An O atom (bonded to 2 In and 1 Ga; 3.22 Å from the defect) at an O vacancy with one H 2.6 Å away (charge -1; as H on metal; the missing O was bonded to 1 In and 2 Ga; the metals nearest to the vacant site are Ga at 1.4 Å, In at 1.9 Å, Ga at 2.1 Å, Zn at 3.1 Å and Ga at 3.4 Å) in amorphous In-Ga-Zn oxide (In:Ga:Zn = 1:4:1) was studied in r²SCAN (remark: not checked against measurements; a learned potential made the glass; metals trap two of the electrons, and in HSE06 such forms are almost never as stable as charge +1; without the cell's charged background, about 0.2 eV higher per unit of positive charge; with the core hole its sign may differ), where its initial-state chemical shift of the O 1s binding energy from its mean in the defect-free film equals -0.22 eV and its ΔEB(O 1s, initial state) with respect to the same site in the defect-free cell equals -0.04 eV.
one Ga atom on suspended single-layer 1H-MoSe2 containing one Mo vacancy was studied in HSE06+rVV10 on r²SCAN+rVV10 geometries (remark: the same calculation in r2SCAN+rVV10 missed its lab check), where its E_bind at the most favourable binding site, free-atom reference, positive when bound equals 5.74 eV and its relative energy of the deepest site (zero: adatom on pristine sheet) equals -4.39 eV.
Within DD-RSH-CAM, Ca incorporated on the Hf sublattice (CaHf) in ZrHfO4 (Cmmm) is found to have a Ca–O nearest-neighbour bond length for charge +1 of 2.11 Å, a Ca dopant offset from the lattice site at q = +1 of 0.37 Å, a Ca–O nearest-neighbour bond length for charge -1 of 2.23 Å, a Ca dopant offset from the lattice site at q = -1 of 0.10 Å, a Ca–O nearest-neighbour bond length for charge -2 of 2.23 Å and a Ca dopant offset from the lattice site at q = -2 of 0.00 Å.
The band of the Hf-O stretch of OH bonded to Hf (mixed with the Zr-O stretch of O bonded to Hf and Zr; one mode per cell) at the reacting site after the step Hf-O-H* + ZrCl4 → Hf-O-ZrCl3* + HCl (earlier: HfCl4 binds at O-H and loses Cl as HCl, then H2O replaces the grafted group's Cl with OH, releasing HCl (three times)) on α-cristobalite SiO2(101) with 4.9 single silanols per nm² (1.6 nm² cell) was studied in r²SCAN+rVV10 (remark: not checked against measurements; the product may have lower forms; less sure, as it couples to atoms that were held), where its infrared intensity per cell for polarization perpendicular to the surface equals 9.8 km/mol.
Within r²SCAN+rVV10, the reaction GeCl3* + H* → GeCl2* + HCl(g) (elimination from an adsorbed fragment; the group's Cl leaves with the other site's H) at neighbouring atoms of two dimers in one row (Ge-GeCl3 and Ge-H) on Ge(001)-(2×1) with all other surface sites capped by H (periodic surface cell, 2.56 nm²) (remark: not checked against measurements; the path ends above the lowest product, and the step's own rise may be far lower; the path's product lies well above the lowest) is found to have an overall activation energy, largest rise from any state to a later one, with desorption included of 2.30 eV.
Within r²SCAN, GaN (F-43m) (stretched along [111], otherwise unconstrained) is found to have a minimum Ga–N distance at maximum stress among atoms that are neighbors in the unstrained crystal of 1.96 Å and a longest Ga-N distance at maximum stress among pairs that are neighbours in the undeformed lattice of 2.23 Å.
Within BEEF-vdW on rescaled rev-vdW-DF2 geometries, Zr-substituted TaSi2(10-12) (Si-terminated, one Si → Zr, site depth 4.2 Å) (remark: the same calculation in rev-vdW-DF2 missed its lab check on pure metals) is found to have a substitutional formation energy E_form (Zr supplied by solid zirconium, Si removed to solid silicon) of 1.83 eV.
Within optB88-vdW//rev-vdW-DF2, acetylacetonate transfer from adsorbed Al(CH3CH(CH2)CH3)(acac) to the Al/Ru-terminated RuAl(110) surface leaving adsorbed Al(CH3CH(CH2)CH3) (acac: acetylacetonate) (remark: this method puts whole depositions too far uphill) is found to have a reaction energy with each species adsorbed separately of 0.60 eV.
The substitutional-interstitial Cl-N pair (Cl on the Mo site) in Mo (Im-3m) (108-site cell, 2.41 Å separation, no common host neighbours, N with 5 Mo neighbours) was studied in r²SCAN (remark: not checked against measurements; the interaction reaches far, so further shells and periodic images may matter), where its binding energy Eb (positive values indicate an attractive interaction) equals 1.306 eV.
gaseous AsClBr (name: bromochloroarsenic) was studied in binary-encounter-Bethe (BEB) theory on G0W0 levels//ωB97X-D3(BJ) (remark: not checked against measurements), where its total ionisation cross section σ_ion for 10 eV electrons equals 0.149 Å², its total ionisation cross section σ_ion for 12 eV electrons equals 0.694 Å², its total ionisation cross section σ_ion for 15 eV electrons equals 2.60 Å², its total ionisation cross section σ_ion for 20 eV electrons equals 5.60 Å², its total ionisation cross section σ_ion for 30 eV electrons equals 9.26 Å² and its total ionisation cross section σ_ion for 50 eV electrons equals 11.6 Å².
Within PBEsol on rescaled r²SCAN geometries, brittle cleavage along a (111) sheet of Zn solutes occupying Ir lattice sites in Ir (Fm-3m) (Γ_Zn = 3.91 nm⁻² (1 per 4 primitive 2D cells), cell charge q = 0, cleaved between atomic planes spaced by 2.22 Å) (remark: not checked against measurements) is found to have a Griffith work of fracture after relaxation (both fracture surfaces together) of 5.11 J/m².
An O atom (bonded to 1 Ga and 3 Zn; to 2 Ga and 3 Zn without the defect; 2.43 Å from the defect) at an O vacancy holding two H (charge 0; as two H on metals; the missing O was bonded to 2 Ga and 2 Zn; nearest metals Zn at 1.7 Å, Ga at 2.0 Å, Ga at 2.2 Å, Zn at 2.4 Å and Zn at 3.5 Å) in amorphous ternary oxide containing gallium and zinc in a mole ratio of 2 to 1 was studied in HSE06 on r²SCAN geometries (remark: such values missed their lab check; a learned potential made the glass), where its ¹⁷O quadrupole coupling constant (C_Q) equals -2.57 MHz.
One impact of a neutral 25 eV Ar atom on fluorinated monoclinic HfO2(-111), with 18.3 F per nm², after adding 3.1 HF per nm² (normal incidence, impact parameter 1.60 Å to F (2.5 Å below the top) and 0.76 Å to another F (3.6 Å below the top), slab at 0 K) was studied in r²SCAN+rVV10 on r²SCAN geometries (remark: not checked against measurements; one trajectory, not a mean; too near zero to tell its sign), where its E_final − E_initial (relaxed slab + outgoing species at rest vs. untouched slab + free projectile) equals 0.10 eV.
Within r²SCAN, an O atom (bonded to 2 In and 1 Ga; 3.34 Å from the defect) at an O vacancy with one H 3.7 Å away (charge -1; as H on metal; the missing O was bonded to 1 In and 2 Ga; the metals nearest to the vacant site are In at 1.5 Å, In at 2.0 Å, In at 2.4 Å, In at 3.3 Å and Ga at 3.3 Å) in amorphous In-Ga oxide (In:Ga = 1:1) (remark: not checked against measurements; a learned potential made the glass; it may ionize in a larger cell; metals trap two of the electrons, and in HSE06 such forms are almost never as stable as charge +1; without the cell's charged background, about 0.2 eV higher per unit of positive charge; with the core hole its sign may differ) is found to have an initial-state chemical shift of the O 1s binding energy from its mean in the defect-free film of -0.12 eV and a ΔEB(O 1s, initial state) with respect to the same site in the defect-free cell of -0.37 eV.
a free-standing (-111) film of 6 cation layers cut from monoclinic (P21/c) HfO2 (with 2 H2O taken up on each face, doped with 2 Y for Hf and 1 O vacancy per 44 Å² cell, dopants in the outermost cation layer) was studied in r²SCAN+rVV10 (remark: this method missed its lab check; includes a lasting rearrangement of the host), where its energy change on moving Y from the middle of the film to this layer (negative if favorable) equals -0.987 eV per Y.
Within HSE06-D3(BJ)//r²SCAN+rVV10, the ligand transfer F* + Sn(acac)2 → acac* + SnF(acac), which hands acac to a top Y atom (originally bonded to 8 F) on YF3(010) (1.66 nm² cell) (remark: r2SCAN+rVV10 missed its lab check on barriers; a lower path may exist) is found to have an activation energy from an intermediate of 0.43 eV, an ETS − E_separated reactants of -1.02 eV and a transition-state energy relative to the adsorbed products of 0.49 eV.